Computed values

## S$_{2}$Sc$_{2}$Se$_{2}$Zn in Cmm2, orthorhombic
LDA results
energy of formation: -1.28 eV per atom

## C$_{4}$Si$_{5}$Sn in R3m, rhombohedral
PBEsol results
density of states within about 0.2 eV of the Fermi level: 0.226 states/eV per atom

## TlBiGe2N4 in I-4
PBEsol results
remark: doubtful
energy of formation: 0.28 eV per atom

## moissanite-6H (silicon carbide), (11$\bar{2}$0) in-plane biaxial strain of +2.4%
PBE0@PBE results
theoretical smallest direct gap: 4.668 eV
expt.: unstrained SiC (3C, F-43m): smallest direct gap 6.0 eV (298 K)